Calculated properties

formula; case; functional; remark; result
Ge(111), with one H on each top Ge atom; etch step (*Ge)3Ge(NH2) + HCl(g) → (*Ge)2GeCl(NH2) + *GeH (HCl breaking the Ge-Ge back bond), 1.25 nm² cell; HSE06-D3(BJ)//r2SCAN+rVV10; "not checked against measurements; a proton is already shared or passed in the adsorbed state"; adsorption energy E_ads prior to reaction, with negative values for exothermic adsorption -0.73 eV
α-cristobalite SiO2(101) with 4.9 single silanols per nm²; "reaction O-WCl5* + H2O → O-WCl4(OH)* + HCl (co-reactant's ligand exchange; following O-H* + WCl6 → O-WCl5* + HCl; the grafted W is bonded to one O of the surface), 1.63 nm² cell"; RPBE//r2SCAN+rVV10; not checked against measurements; "binding energy of the reactant to the surface (negative if bound) -0.38 eV; reaction energy from separated reactants to separated products -0.10 eV; E(separated products) − E(separated reactants) at the best site found -0.19 eV; reaction energy from isolated reactants to adsorbed products (before desorption) -0.17 eV; desorption energy of the gas-phase product 0.07 eV"
Si(100)-2×1 slab with the dangling bond of every dimer atom saturated by one H; reaction Si-H* + Al(NMe2)3 → Si-Al(NMe2)2* + HNMe2 (ligand exchange on a hydrogen-ended surface), in-plane supercell area of 1.18 nm²; HSE06-D3(BJ)//r2SCAN+rVV10; not checked against measurements; "binding energy of the reactant to the surface (negative if bound) -0.75 eV; reaction energy from separated reactants to separated products -0.22 eV; reaction energy from isolated reactants to adsorbed products (before desorption) -1.61 eV; desorption energy of the gas-phase product 1.39 eV"